DFT results

When the reaction C3H9Si* + H2 → C3H10Si + H* at a full inhibitor layer of hexamethyldisilazane (bound by SiMe3(NHSiMe3) + H* → SiC3H9* + SiC3H11N; 0.7 per nm²) on SiOCH model surface of methylated a-SiO2 (2.8 Si-CH3/nm², 1.4 OH/nm²) (supercell area 1.45 nm², p_gas = 10 Pa) is calculated with transition-state theory on rev-vdW-DF2//r2SCAN+rVV10 (remark: r2SCAN+rVV10 missed its lab check on layers' densities and losses; one patch of a glass that a learned potential made; the slab may have a lower form), the log10 of the net rate per site in s⁻¹, ignoring competing reactions (150 °C) is -27.5, the log10 of the net rate per site in s⁻¹, ignoring competing reactions (250 °C) is -21.8, the log10 of the net rate per site in s⁻¹, ignoring competing reactions (350 °C) is -17.8 and the log10 of the net rate per site in s⁻¹, ignoring competing reactions (450 °C) is -15.0.
When the reaction [C4H7O]* + Ru(tmm)(CO)3 → [C4H7O]Ru(tmm)(CO)2* + CO (Ru(tmm)(CO)3 = tricarbonyl(trimethylenemethane)ruthenium) at a full inhibitor layer of butanal (bound by butanal → C4H7O* + ½ H2; 5.6 per nm²), less one molecule per cell, on bare TiN(100) slab (supercell area 1.78 nm², p_gas = 10 Pa) is calculated with transition-state theory on rev-vdW-DF2//r2SCAN+rVV10 (remark: not checked against measurements; from a constrained structure, not a true saddle; with estimated vibrations), the log10 of the net rate per site in s⁻¹, ignoring competing reactions (150 °C) is -27.6, the log10 of the net rate per site in s⁻¹, ignoring competing reactions (250 °C) is -22.8 and the log10 of the net rate per site in s⁻¹, ignoring competing reactions (350 °C) is -19.5.
When the reaction Mo(CO)6 → Mo(CO)5* + CO at a full inhibitor layer of butanoic acid (bound by nPrCOOH + OH* → C4H7O2* + H2O; 4.5 per nm²) on a-Al2O3 (7.2 OH/nm²) (supercell area 1.11 nm², p_gas = 10 Pa) is calculated with transition-state theory on ωB97M-V//r2SCAN+rVV10 (remark: not checked against measurements; a surface atom is drawn up, over an unknown barrier; from a constrained structure, not a true saddle; one patch of a glass that a learned potential made; the final products' energy is unknown; the slab has a lower form; with estimated vibrations), the log10 of the net rate per site in s⁻¹, ignoring competing reactions (150 °C) is -54.4, the log10 of the net rate per site in s⁻¹, ignoring competing reactions (250 °C) is -44.0 and the log10 of the net rate per site in s⁻¹, ignoring competing reactions (350 °C) is -37.0.
When the reaction HfCp(NMe2)3 → Hf(C5H5)(NMe2)2* + NMe2* (HfCp(NMe2)3 = (cyclopentadienyl)tris(dimethylamido)hafnium) at a full inhibitor layer of acetic acid (bound by AcOH → C2H3O2* + ½ H2; 7.4 per nm²) on clean (110) facet of W (supercell area 1.48 nm², p_gas = 10 Pa) is calculated with transition-state theory on r2SCAN+rVV10 (remark: not checked against measurements; from a constrained structure, not a true saddle; the final products' energy is unknown; the inhibitors move aside, over an unknown barrier; with estimated vibrations), the log10 of the net rate per site in s⁻¹, ignoring competing reactions (150 °C) is -90.6, the log10 of the net rate per site in s⁻¹, ignoring competing reactions (250 °C) is -74.7 and the log10 of the net rate per site in s⁻¹, ignoring competing reactions (350 °C) is -63.8.